{"compound": "CrF8Mn2Sr(010) surface", "space_group": "Cmmm", "system": "11.1 Å thick layer", "method": "LDA", "remark": "not the ground state", "largest spin moment on one atom [μB]": 4.599}
{"compound": "Ga2PdRu(110) surface", "space_group": "P4/mmm", "system": "10.8 Å thick layer", "method": "HSE", "theoretical band gap [eV]": 0.00}
{"compound": "CuGaSeTe", "space_group": "I2_12_12_1", "method": "PET-OMat-S (machine-learned potential)", "energy of formation [eV/atom]": -0.36}
{"compound": "Co2Fe2Ni", "space_group": "I4mm", "method": "GGA-PBEsol", "remark": "without LO-TO splitting", "top optical phonon [cm-1]": 308}